HSE run on MoTa4 (space group R-3m), (10-11)-oriented surface, 11.5 Å film finished: density of states within about 0.2 eV of the Fermi energy = 0.677 states/eV per atom
r²SCAN run on NiTeO4 (space group P21/c), N_O defect (next to 2 Ni and 1 Te), 1 in 24 finished: a-axis length = 5.531 Å, lattice constant b = 4.658 Å, cell parameter along the c axis = 5.577 Å, average bond length at the dopant site (3 nearest neighbors) = 1.964 Å, relative change in volume per atom = 0.308 %
DFT-LDA run on IrCaB (space group C2/m), (100)-oriented surface, 10.4 Å film finished: work function φ = 4.35 eV
r²SCAN+D3(BJ) run on InAl3Ga2Se5S (space group Cm) (remark: doubtful) finished: effective mass of electrons = 0.41 m_0
HISS run on GaCuMn, slab model of the (11-20) surface, about 8 Å thick, with Ag for the outermost Cu finished: density of states within about 0.2 eV of the Fermi energy = 0.264 states/eV per atom, spin polarization near the Fermi level = -20.49 %, largest atomic spin magnetic moment = 4.266 μB
r²SCAN run on ZrSeTe, free-standing 2D crystal finished: electron affinity = 4.86 eV
r²SCAN run on CaAl2B2O7 (space group R32), Cd substituting for Al, 1 in 8 finished: a-axis length = 4.816 Å, cell parameter along the c axis = 23.81 Å, average bond length at the dopant site (4 nearest neighbors) = 2.106 Å, relative change in volume per atom = 1.552 %
HSE run on Ga6P3As2Sb (space group Pmm2), Sb_i^{×} defect, 24-atom cell, from the pure elements (remark: doubtful: it includes the strain energy of another functional's geometry) finished: defect formation energy = 4.11 eV
HSE run on Bi2MnMgS4Cl2 (space group C2/m), V_Bi^{×} defect, 30-atom cell (remark: not the ground state) finished: calculated largest Eg near the Fermi energy = 0.957 eV, calculated HOMO-LUMO gap = 0.000 eV, net magnetic moment of the simulation cell (spin only) = 12 μB, largest atomic spin magnetic moment = 4.269 μB
GGA-PBEsol run on Al6Cu2Ru (space group P-3m1), (11-20)-oriented surface, 8.1 Å film finished: surface energy γ = 1.50 J/m^2
MACE-MPA-0 (machine-learned potential) run on InPtRhHf (space group I-4m2) finished: lowest optical phonon frequency at Γ (imaginary shown as negative) = 80.47 cm⁻¹
r²SCAN run on orthorhombic NiGe (space group Pnma), (010)-oriented surface, 3.4 Å film finished: surface energy γ = 1.34 J/m^2
DFT-LDA run on Al5Rh (space group I4/mcm) finished: density of states within about 0.4 eV of the Fermi energy = 0.338 states/eV per atom
GGA-PBEsol run on Rh2PtIn (space group I4/mmm), (100) surface, 4.0 Å film finished: work function φ = 4.81 eV
GGA-PBEsol run on BiCa2O4 (space group Fd-3m), V_Ca^{×} defect, 56-atom cell, from the pure elements finished: defect formation energy = 6.64 eV
DFT-LDA run on BaSrPdAg (space group F-43m), (110) surface, 8.1 Å film (remark: doubtful: it includes the strain energy of another functional's geometry) finished: surface energy γ = 0.60 J/m^2
MACE-MPA-0 (machine-learned potential) run on Au4MnY (space group P4/mmm) finished: E_form = -0.44 eV atom⁻¹
BEEF-vdW run on Pd5BiSe2, sheet finished: density of states within about 0.4 eV of the Fermi energy = 0.577 states/eV per atom
PBEsol+D3(BJ) run on SbTeCl (space group P3m1), sheet, 3 layers (remark: doubtful: the gap is so narrow that the bands may be crossed or inverted) finished: calculated min. direct gap = 0.255 eV
rMS-RPBEl run on Ta4NbC4 (space group I4/m), (001) surface, 8.9 Å film finished: calculated bandgap = 0.00 eV
r²SCAN run on PdHfSi (space group Pnma), Hf_Pd^{×} defect, 24-atom cell, from the pure elements finished: defect formation energy = 1.98 eV
PBEsol+DMFT run on NiPt3O8 (space group R-3m), free-standing 2D crystal, 2 layers finished: calculated bandgap = 0.00 eV
GGA-PBEsol run on K4Cs2I5Br (space group Amm2) finished: E_form = -1.66 eV atom⁻¹
PBEsol+DMFT run on InAu12Pd3 (space group P4/mmm) finished: largest screened d-shell local moment in the paramagnetic phase = 0.015 μB, max. d-shell μ_inst = 0.614 μB
HISS run on HgNa2K2As2 (space group R-3m), (11-20)-oriented surface, 10.6 Å film finished: calculated min. direct gap = 1.360 eV
r²SCAN run on Ga4Pd3PtSr2 (space group P-4m2), Pt_Ga^{×} defect (site 1 of 3), 30-atom cell finished: density of states within about 0.4 eV of the Fermi energy = 0.461 states/eV per atom
r²SCAN run on AlCuNiNb (space group F-43m) finished: a-axis length = 6.004 Å, calculated density = 7.432 g/cc, average nearest-neighbor distance = 2.600 Å, shortest interatomic contact = 2.600 Å
HSE run on Rb2CaSn2Se4 (space group C2/m) finished: calculated bandgap = 1.18 eV
MS0 run on TaAlSi, (0001) film, about 11 Å thick finished: work function φ = 3.94 eV
PET-OMat-S (machine-learned potential) run on NiRh2YB (space group P2/m), Ag_Ni defect, 1 in 6 finished: energy of substitution = 0.95 eV
DFT-LDA run on MnAu2Ag (space group I-4m2), (100) surface, 8.0 Å film (remark: doubtful: it includes the strain energy of another functional's geometry) finished: surface energy γ = 1.55 J/m^2
r²SCAN run on Ag4In (space group I4/m), Li substituting for Ag, 6.25% Li finished: a-axis length = 6.572 Å, cell parameter along the c axis = 4.171 Å, average bond length at the dopant site (12 nearest neighbors) = 2.926 Å, relative change in volume per atom = -0.701 %